r2SCAN gives the (112) surface of CaAgPO4 (space group Cmcm) (ending in O over O, from the bulk band edges) an electron affinity χ of 3.2 eV.

HSE06 predicts that ErZnAsO (102) (space group P4/nmm) (ZnO termination above As, from the bulk band edges) (remark: 4f levels left out) has an electron affinity χ of 2.7 eV.

HSE06 predicts that the (101) surface of AgMg2GaSe4 (space group I-42m) (ending in half a plane of Ag over Se, from the bulk band edges) has an electron affinity χ of 3.8 eV.

r2SCAN predicts that the (100) surface of Gd2OSe2 (space group Pnma) (ending in Se over Gd, from the bulk band edges) has an electron affinity χ of 3.2 eV.

HSE06 gives In₇GaP₈ (110) (space group F4̄3m) (In₃GaP₄ termination above P, from the bulk band edges) an electron affinity χ of 4.2 eV.

HSE06 predicts that Cu₂CdSiSeS₃ (111) (space group Cm) (Cu termination above S, from the bulk band edges) has an electron affinity χ of 3.9 eV.

HSE06 gives Co₂Sn₃Te₃ (112̄0) (space group R3̄) (Te termination above Sn₃Te₂, from the bulk band edges) an electron affinity χ of 3.8 eV.

HSE06 gives Y₃GaS₆ (110) (space group Cmc2₁) (S termination above Y, from the bulk band edges) an electron affinity χ of 3.2 eV.

HSE06 gives CuNb₃O₈ (001) (space group P2₁/c) (O termination above O, from the bulk band edges) an electron affinity χ of 5.6 eV.

r2SCAN predicts that Ba₂Si₃O₈ (102) (space group P2₁) (2 Ba termination above 2 O and 2 O, from the bulk band edges) has an electron affinity χ of -0.9 eV.

r2SCAN+U predicts that InCrF₆ (011̄2) (space group R3̄) (F termination above 2 F, from the bulk band edges) has an electron affinity χ of 5.5 eV.

r2SCAN+rVV10 predicts that Tl₂CO₃ (201) (space group C2/m) (Tl termination above O, from the bulk band edges) has an electron affinity χ of 2.6 eV.

HSE06 gives ScAsS₃ (101) (space group Pnma) (As termination above S and S, from the bulk band edges) an electron affinity χ of 4.0 eV.

HSE06 predicts that Cu₃VSeS₃ (0001) (space group R3m) (3 Cu termination above SeS₃, from the bulk band edges) has an electron affinity χ of 4.7 eV.

r2SCAN gives Ba₆Si₂O (001) (space group P2₁/c) (half a layer of O termination above 2 Ba, from the bulk band edges) an electron affinity χ of 2.0 eV.

r2SCAN predicts that the (100) surface of Zn2Si2As3P (space group C2) (ending in half a plane of As over ZnSi, from the bulk band edges) has an electron affinity χ of 4.1 eV.